DFT results

amorphous SiO2 with 4.1 OH per 100 Å² of surface, reaction Mo(CO)6 → Mo(CO)5* + CO at a full inhibitor layer of trimethoxy(phenyl)silane (bound by SiPh(OMe)3 + H* → SiC8H11O2* + CH4O; 2.1 per nm²), 1.45 nm² of surface per supercell by HSE06-D3(BJ)//r2SCAN+rVV10 (remark: not checked against measurements; from a constrained structure, not a true saddle; one patch of a glass that a learned potential made; the slab has a lower form) → apparent activation energy relative to the separated reactants 1.39 eV, reaction barrier from the adsorbed state 2.08 eV, shift of the transition-state energy by the inhibitor, inhibited less uninhibited surface, each at its best site 1.14 eV